Formula  System  Functional  Remark  q_Bader(ads) [e]  Adsorbate-induced work function change [eV]  top harmonic vibrational frequency of the adsorbed species [cm^-1]
HCOOH adsorbed on O-precovered Ru(10-15) with 8.9 O atoms per nm²  surface cell area 1.35 nm²  rev-vdW-DF2  the search may have missed a lower arrangement of the layer  0.08  -0.49  3008